First-principles data

- LuAgS2 (#141), under biaxial strain of -0.8% in the (100) plane: DFT-r2SCAN reciprocal of the direction-averaged inverse hole effective mass 0.509 mₑ, strain energy per atom 1.018 meV atom⁻¹, ⟨σ_∥⟩ (tension positive) -1.017 GPa
- Cd3Mg4O7 (#44), under uniaxial strain of +1% in the [010] direction: DFT-PBEsol reciprocal of the direction-averaged inverse hole effective mass 1.465 mₑ, strain energy per atom 0.349 meV atom⁻¹, uniaxial stress (tension positive) 0.879 GPa
- yttrium sesquichloride (#12), under biaxial strain of +1.2% in the (001) plane: AM05 (remark: doubtful) reciprocal of the direction-averaged inverse hole effective mass 3.461 mₑ
- Ga2TeSe (#164): PBE+D3(BJ) reciprocal of the direction-averaged inverse hole effective mass 0.134 mₑ, Hill shear modulus 18.18 GPa, isotropic Young's modulus in the Voigt–Reuss–Hill (VRH) scheme 45.17 GPa, elastic tensor component C11 80.63 GPa, elastic tensor component C12 21.27 GPa
- monoclinic zinc tungstate: DFT-PBEsol (remark: doubtful) reciprocal of the direction-averaged inverse hole effective mass 1.076 mₑ
- In2GaAlO6 (#8), under biaxial strain of +3% in the (001) plane: DFT-PBEsol reciprocal of the direction-averaged inverse hole effective mass 2.646 mₑ, strain energy per atom 13.12 meV atom⁻¹, ⟨σ_∥⟩ (tension positive) 5.893 GPa
- TiSiC2 (#156), pressure: 6 GPa: DFT-PBEsol (remark: doubtful) reciprocal of the direction-averaged inverse hole effective mass 0.701 mₑ
- alpha-LiH2N (I-4), +1.5% shear strain between [001] and [110]: DFT (LDA) (remark: doubtful) reciprocal of the direction-averaged inverse hole effective mass 4.243 mₑ
- Cd4SSe2Te (#6), under uniaxial strain of +1.5% in the [010] direction, other dimensions fixed: DFT-PBE (remark: doubtful: the gap is so narrow that the bands may be inverted) reciprocal of the direction-averaged inverse hole effective mass 0.141 mₑ
- Si2GeO6 (#21): GLLB-SC (remark: doubtful) reciprocal of the direction-averaged inverse hole effective mass 3.245 mₑ
- In4Te2SeS (#156): DFT-r2SCAN reciprocal of the direction-averaged inverse hole effective mass 0.172 mₑ
- WMo3Te8 (#187): rSCAN (remark: doubtful) reciprocal of the direction-averaged inverse hole effective mass 0.616 mₑ
- Mg2TiSiO6 (#146), under uniaxial strain of -3% in the [1-100] direction: RPBE reciprocal of the direction-averaged inverse hole effective mass 1.647 mₑ, strain energy per atom 7.825 meV atom⁻¹, uniaxial stress (tension positive) -8.326 GPa
- Ge3Si3N8 (#6): DFT-PBEsol reciprocal of the direction-averaged inverse hole effective mass 1.290 mₑ
- Sr2HgB2O6 (#166), at the lattice parameters of Ba2HgB2O6: DFT-PBEsol reciprocal of the direction-averaged inverse hole effective mass 1.427 mₑ
- K4GeCS6 (P-62m): DFT-PBE (remark: doubtful) reciprocal of the direction-averaged inverse hole effective mass 3.418 mₑ
- Al4Te2SeS (#156): GLLB-SC reciprocal of the direction-averaged inverse hole effective mass 0.382 mₑ
- 6H-zinc selenide, under uniaxial strain of -1.5% in the [1-100] direction: DFT-PBEsol reciprocal of the direction-averaged inverse hole effective mass 0.244 mₑ, strain energy per atom 1.369 meV atom⁻¹, uniaxial stress (tension positive) -1.177 GPa; vs experiment: unstrained ZnSe (F-43m): hole mass = 0.6 m_e (density-of-states)
- zinc-blende copper(I) bromide, under biaxial strain of +1% in the (111) plane: DFT-PBEsol reciprocal of the direction-averaged inverse hole effective mass 0.360 mₑ, strain energy per atom 0.698 meV atom⁻¹, ⟨σ_∥⟩ (tension positive) 0.761 GPa; vs experiment: unstrained CuBr (F-43m): hole mass = 1.4 m_e (from emission band temperature shift, exciton-electron collision emission)
- Ga8PAs6Sb (#25): DFT-PBE reciprocal of the direction-averaged inverse hole effective mass 0.078 mₑ
- GeSiAs2O (#9), under biaxial strain of -2.4% in the (100) plane: DFT-PBEsol reciprocal of the direction-averaged inverse hole effective mass 0.431 mₑ, strain energy per atom 4.051 meV atom⁻¹, ⟨σ_∥⟩ (tension positive) -1.327 GPa
- cubic strontium titanate, under biaxial strain of -1% in the (001) plane: DFT-r2SCAN (remark: doubtful) reciprocal of the direction-averaged inverse hole effective mass 1.188 mₑ
- SnZnO2 (#156): DFT-PBE reciprocal of the direction-averaged inverse hole effective mass 0.789 mₑ
- MgZn3O4 (Pmm2): SCAN (remark: doubtful) reciprocal of the direction-averaged inverse hole effective mass 0.708 mₑ
- Mg3Ga2O5Cl2 (#139): r2SCAN+D3(BJ) reciprocal of the direction-averaged inverse hole effective mass 1.336 mₑ
- CuAgCl2 (#123): mBJ (remark: doubtful) reciprocal of the direction-averaged inverse hole effective mass 1.820 mₑ
- CdZnSi2O6 (R3), +3% biaxial strain in the (0001) plane: GLLB-SC (remark: doubtful) reciprocal of the direction-averaged inverse hole effective mass 3.708 mₑ
- NaBiPb2O6 (#99), at the lattice parameters of NaBiZr2O6: mBJ (remark: doubtful) reciprocal of the direction-averaged inverse hole effective mass 1.436 mₑ
- BaSrTi2O6 (Pmm2), +2.25% uniaxial strain along [100], other dimensions held: DFT-PBEsol (remark: doubtful) reciprocal of the direction-averaged inverse hole effective mass 1.152 mₑ
- zinc telluride: DFT (LDA) reciprocal of the direction-averaged inverse hole effective mass 0.179 mₑ; vs experiment: hole mass = 0.6 m_e (zinc blende, single value)
- alpha-quartz silica, pressure: 4 GPa: optB88-vdW (remark: doubtful) reciprocal of the direction-averaged inverse hole effective mass 3.304 mₑ
- HfSiO4 (P-421m), at 2.5 GPa: DFT-PBEsol reciprocal of the direction-averaged inverse hole effective mass 2.159 mₑ